DFT results

r2SCAN meta-GGA run on ThMgAl44Si14 (No. 83) finished: magnetization M = 0.00 μ_B/atom
HSE06 hybrid DFT run on skutterudite Sn3Ir2Se3 finished: computed energy gap = 1.13 eV
r2SCAN meta-GGA run on TmAuS2 (No. 166) finished: volume = 25.5 Å^3/atom
r²SCAN+rVV10 run on NaBiSe2 (Fd-3m) finished: crystallographic density D_x = 6.15 g cm⁻³, energy relative to competing phases = -76 meV atom⁻¹, cohesion energy = 3.13 eV/atom [observed: NaBiSe2 (NaCl type, disordered cations, Fm-3m): density 6.4 g/cm³ (powder, pycnometer)]
r²SCAN+rVV10 run on LiMg4GaO6 (No. 65) finished: crystallographic density D_x = 4.16 g cm⁻³, cohesion energy = 5.13 eV/atom
r²SCAN+rVV10 run on CsLa2PS2 (No. 166) finished: volume = 30.7 Å^3/atom
HSE06 hybrid DFT run on Cs2KYH6 (No. 166) finished: computed energy gap = 4.06 eV
r2SCAN meta-GGA run on Ba4La2Cu5TaO14 (P4/mbm), (101) surface finished: γ_surf = 1.20 J/m2